Simulation summary

Ba2HfO4 (space group I4/mmm) was studied in r2SCAN+rVV10, where its formation energy equals -3.51 eV per atom.